Simulation summary

When In3GaSe4 (space group P3m1) is calculated with PBEsol+D3, the G_VRH is 17.59 GPa, the Young's modulus E in the Hill approximation is 44.90 GPa, the c11 is 72.00 GPa, the c12 is 26.88 GPa and the c13 is 17.76 GPa.

When Ga2AsSb (space group P-4m2) (on the lattice of In2AsSb) is calculated with MACE-MPA-0 (machine-learned potential), the G_VRH is 22.46 GPa, the Young's modulus E in the Hill approximation is 47.85 GPa, the c11 is 51.96 GPa, the c12 is -1.95 GPa, the c13 is 6.72 GPa and the c33 is 38.49 GPa.

We ran PET-OMat-S (machine-learned potential) on AsBInSb (space group P3m1) and found that its G_VRH is 32.09 GPa, its Young's modulus E in the Hill approximation is 81.80 GPa, its c11 is 97.79 GPa, its c12 is 37.43 GPa, its c13 is 32.27 GPa and its c33 is 152.3 GPa.

We ran GGA-PBEsol on CdHg2Zn2Te5 (space group Imm2) and found that its G_VRH is 17.04 GPa, its Young's modulus E in the Hill approximation is 45.36 GPa, its Voigt-Reuss-Hill Poisson ratio ν_VRH is 0.331, its longitudinal sound velocity v_l (polycrystalline) is 3.170 km s⁻¹, its polycrystalline transverse sound velocity is 1.593 km s⁻¹ and its θ_D from the mean sound velocity is 168.0 K.